Calculated properties

compound & symmetry & system & functional & computed electronic band gap of the surface [eV] \\
\hline
calcite-type GaBO3 & - & (10-11) facet, terminated by half a layer of BO, with O beneath & r2SCAN & 4.26 \\
double perovskite Sr2AlTaO6 & Fm-3m & (111) surface, ending in half a plane of Al over SrO3 & r2SCAN & 3.16 \\
In2CrTiF8 & P-1 & (1-11) surface, ending in half a plane of In2F2 over F, F, F, CrTi, F, F, F and In2F2 & r2SCAN+U+rVV10 & 0.79 \\
TaNiGa & F-43m & (110) surface, ending in half a plane of TaNiGa over TaNiGa & r2SCAN & 0.00 \\